Calculated properties

| crystal | space group | system | functional | result |
|---|---|---|---|---|
| vanadia | P$\bar{1}$, #2 | Y dopant on a vanadium site (Y$_{V}$) (5-fold site), 1/8 substitution | HSE06 | computed gap between filled and empty levels 2.056 eV; net spin moment of the cell 2 μB; largest spin moment on one atom 1.352 μB |
| post-perovskite magnesium metagermanate | - | Fe dopant on a Ge site (FeGe), 25% Fe-doped | LDA+U | computed gap between filled and empty levels 0.900 eV |